Ir(111) with one fcc-bound O atom per four top-layer Ir atoms (2×2 periodicity), Br atom (bonded to Si, and to Ir of the surface; one of 3 alike) of intact adsorbed SiBr4, θ = 0.98 nm⁻² by r2SCAN+rVV10 (remark: at best metastable, as a reacted form is lower) → d_Br-Si 2.52 Å, adsorbate–substrate bond distance d(Br–Ir) 2.51 Å, vertical offset Δz from the highest non-H atom of the pre-adsorption surface 1.3 Å